We ran GGA-PBEsol on ScTi<sub>2</sub>As in #63 (at the lattice parameters of ScZr<sub>2</sub>As) and found that its bulk modulus K is 56 GPa.
We ran PET-OMAD-S+D3(BJ) (machine-learned potential) on Al2SeS in P-6m2 and found that its formation energy per atom is -0.7 eV atom⁻¹.
When CoNi<sub>3</sub>Ge<sub>2</sub> in #156 is calculated with r²SCAN, the calculated bandgap is 0.0 eV.
When Mg<sub>3</sub>Cd<sub>2</sub>HgTe<sub>6</sub> in #8 is calculated with HSE, the calculated bandgap is 1.8 eV.
We ran rev-vdW-DF2 on C4H9N in P21/c and found that its effective mass of electrons is 2.29 mₑ.
We ran GGA-PBEsol on ordered CdHf<sub>0.5</sub>Zr<sub>0.5</sub>N<sub>2</sub> in #10 (at the lattice parameters of Mg<sub>2</sub>HfZrN<sub>4</sub>) and found that its calculated E<sub>g</sub> (direct) is 2.014 eV.
We ran PET-OMAD-S (machine-learned potential) on WN in #186 (-0.8% equibiaxial strain in (0001)) and found that its strain energy is 2.293 meV/atom and its mean in-plane stress σ<sub>∥</sub> (positive = tensile) is -4.639 GPa.
We ran GGA-PBEsol on ordered Sr<sub>2</sub>AsCl<sub>0.5</sub>Br<sub>0.5</sub> in #2 and found that its effective mass of electrons is 0.32 mₑ.